DFT results

crystal, case, theory, remark, result
amorphous Ga2O3, "O atom (bonded to 3 Ga; 3.22 Å from the defect) at an O vacancy holding one H (charge -1; as H on metal; the missing O was bonded to 3 Ga; nearest metals Ga at 1.7 Å, Ga at 1.9 Å, Ga at 2.3 Å, Ga at 3.4 Å and Ga at 3.6 Å)", LAK on r2SCAN geometries, "such values missed their lab check; a learned potential made the glass; metals trap two of the electrons, and in HSE06 such forms are almost never as stable as charge +1", quadrupole coupling C_Q of ¹⁷O 4.50 MHz
"In-Ga-Zn oxide (amorphous, 1:1:2 metal atomic ratio)", "O atom (neighbours Ga at 1.85 Å (which has 4 O), In at 2.08 Å (5 O), In at 2.19 Å (4 O); 3.57 Å from the defect) at an O vacancy (charge 0; the missing O was bonded to 1 In, 1 Ga and 2 Zn; nearest metals Zn at 1.6 Å, In at 1.9 Å, Zn at 2.3 Å, Ga at 2.5 Å and Zn at 3.2 Å)", r²SCAN, such values missed their lab check; a learned potential made the glass; it may ionize in a larger cell; includes a lasting rearrangement of the glass, quadrupole coupling C_Q of ¹⁷O 4.36 MHz; field-gradient asymmetry η 0.57
"In-Ga-Zn oxide (amorphous, 2:1:1 metal atomic ratio)", "O atom (bonded to 2 Ga and 2 Zn; 3.19 Å from the defect) at an O vacancy (charge 0; the missing O was bonded to 2 Ga and 1 Zn; nearest metals Ga at 1.4 Å, Ga at 1.5 Å, Zn at 2.1 Å, Ga at 2.8 Å and Ga at 3.7 Å)", r²SCAN, such values missed their lab check; a learned potential made the glass, quadrupole coupling C_Q of ¹⁷O -3.34 MHz; field-gradient asymmetry η 0.56
"In-Ga-Zn oxide (amorphous, 2:1:2 metal atomic ratio)", "O atom (bonded to 1 In and 3 Zn at 1.96 to 2.21 Å), defect-free, quenched sample 4", LAK on r2SCAN geometries, "such values missed their lab check; a learned potential made the glass; the sign means little, as η is near 1", quadrupole coupling C_Q of ¹⁷O -3.30 MHz